Computed values

Formula, Symmetry, System, Functional, Remark, Pair interaction energy E_int (negative values indicate attraction) [eV]
Ag9Ga2Sn16, Cm, close pair, DFT-HSE06, doubtful: it includes the strain energy of another functional's geometry, -0.052
Li3Ta3O8N, P1, middle pair, DFT-HSE06, doubtful: the reference from which the result counts may be unsound, -1.280
Al7Co2GaIr4Rh2, R-3m, far pair, DFT-HSE06, doubtful: it includes the strain energy of another functional's geometry, 0.006
Al4O11SSc4, P1, far pair, CHGNet 0.3.0 (machine-learned potential), -, -0.278
Al5CdCoNi2Pt3, C2/m, close pair, r2SCAN+rVV10, not the ground state; doubtful: it includes the strain energy of another functional's geometry, -0.207
Hf2MnN12Nb2Ti7, Cm, close pair, PET-OMat-S (machine-learned potential), -, 0.077
Ca10Hg5In, Cmme, far pair, DFT-HSE06, doubtful: it includes the strain energy of another functional's geometry, -0.022
B24C5As, P1, close pair, vdW-DF3-opt1, doubtful: it includes the strain energy of another functional's geometry, 0.557